{"compound": "Rb2CdF4", "space_group": "I4/mmm", "method": "r²SCAN", "energy separation between the highest and second-highest valence bands at the VBM k-point [eV]": 0.12, "minimum energy separation to the next conduction band for states near the CBM [eV]": 2.97, "minimum splitting between the top two valence bands near the VBM [eV]": 0.04}
{"compound": "tetragonal Rb2HgF4", "space_group": "I4/mmm", "method": "r²SCAN", "energy separation between the highest and second-highest valence bands at the VBM k-point [eV]": 0.23, "minimum energy separation to the next conduction band for states near the CBM [eV]": 3.74, "minimum splitting between the top two valence bands near the VBM [eV]": 0.16}